{"compound": "interstitial H in amorphous In-Zn oxide (In:Zn = 1:1)", "system": "162-atom sample no. 2, Fermi level at the conduction band minimum, against ½H2", "method": "DD-PBE0", "remark": "a learned potential made the glass; not checked against measurements", "E_form (q = +1, most stable site) [eV]": -1.07, "formation energy at the most stable site in charge state -1 (hydride only at charge -1) [eV]": 0.59}